Calculated properties

tetragonal P4mm BaTiO<sub>3</sub>(001) slab between two Ir-terminated IrAl(001) contacts held at the same potential, 17 cation planes thick, ending in BaO, CsCl-type IrAl strained to fit the film, abrupt single-domain model, at the interface that the polarization points toward by r2SCAN+rVV10 (remark: not checked against measurements; the electrode is strained by up to 6.2%) → number of contacts per unit area between film Ba and electrode Ir atoms 31.8 per nm², min. contact length (film Ba to electrode Ir) 3.17 Å, interatomic distance averaged over Ba(film)···Ir(electrode) contacts 4.01 Å